Calculated properties

Q: What does r2SCAN-D4//ωB97X-D3(BJ) give for the gas-phase dissociative electron attachment e⁻ + ScH(NMe2)2 → Sc(NMe2)2 + H⁻ (remark: not checked against measurements)?
A: The thermochemical threshold energy at 0 K is 2.42 eV.

Task: estimate the PBE0-D3(BJ)//ωB97X-D3(BJ) result for the gas-phase dissociative ionization e⁻ + ScCl2(OtBu) → ScCl2 + OtBu⁺ (rearranged) + 2 e⁻ (remark: not checked against measurements).
Answer: thermochemical threshold energy at 0 K 11.03 eV

Task: estimate the CCSD(T)//ωB97X-D3(BJ) result for the gas-phase dissociative electron attachment e⁻ + GeCl3(NCO) → GeCl2(NCO) + Cl⁻ (remark: not checked against measurements).
Answer: thermochemical threshold energy at 0 K 0.39 eV

Task: estimate the B2GP-PLYP-D3(BJ)//ωB97X-D3(BJ) result for the gas-phase dissociative ionization e⁻ + S(NEtMe)2 → S(NEtMe) + NEtMe⁺ (rearranged) + 2 e⁻ (remark: not checked against measurements).
Answer: thermochemical threshold energy at 0 K 7.12 eV

Task: estimate the PBE0-D3(BJ)//ωB97X-D3(BJ) result for the gas-phase dissociative ionization e⁻ + TaO(OH)(OtBu)2 → TaO(OtBu)2⁺ + OH + 2 e⁻ (remark: not checked against measurements).
Answer: thermochemical threshold energy at 0 K 12.24 eV

Task: estimate the r2SCAN-D4//ωB97X-D3(BJ) result for gas-phase electron-impact dissociative ionization of YCl$_{3}$·py to neutral YCl$_{2}$·py + Cl⁺, with 2 electrons outgoing (py: pyridine) (remark: not checked against measurements).
Answer: thermochemical threshold energy at 0 K 18.18 eV

Q: What does PBE0-D3(BJ)//ωB97X-D3(BJ) give for the gas-phase dissociative ionization e⁻ + La(OH)(OEt)2 → La(OH)(OEt) + OEt⁺ (rearranged) + 2 e⁻ (remark: not checked against measurements)?
A: The thermochemical threshold energy at 0 K is 10.78 eV.

Task: estimate the PBE0-D3(BJ)//ωB97X-D3(BJ) result for the gas-phase dissociative ionization e⁻ + PdCpH → PdCp + H⁺ + 2 e⁻ (remark: not checked against measurements; a structure keeps a stray imaginary mode).
Answer: thermochemical threshold energy at 0 K 16.02 eV

Task: estimate the ωB97M-V//ωB97X-D3(BJ) result for the gas-phase dissociative electron attachment e⁻ + CrO2(NEtMe)2 → CrO2(NEtMe)⁻ + NEtMe (remark: not checked against measurements; the double hybrid and the other functionals disagree).
Answer: thermochemical threshold energy at 0 K -0.08 eV

Task: estimate the CCSD(T)//ωB97X-D3(BJ) result for the formation of the MoF$_{4}$(SH)⁺/F⁻ ion pair in electron collisions with free MoF$_{5}$(SH) molecules (remark: not checked against measurements; some of this molecule's thresholds have a large triples correction).
Answer: thermochemical threshold energy at 0 K 9.35 eV

Q: What does ωB97M-V//ωB97X-D3(BJ) give for the gas-phase dissociative ionization e⁻ + Zr(NMe2) → Zr + NMe2⁺ (rearranged) + 2 e⁻ (remark: not checked against measurements; a ground state's spin is unsure; an atom's spin-orbit lowering may be too small)?
A: The thermochemical threshold energy at 0 K is 9.18 eV.

Q: What does ωB97M-V//ωB97X-D3(BJ) give for the gas-phase dissociative electron attachment e⁻ + AsCl2(OiPr) → AsCl2 + OiPr⁻ (remark: not checked against measurements)?
A: The thermochemical threshold energy at 0 K is 1.51 eV.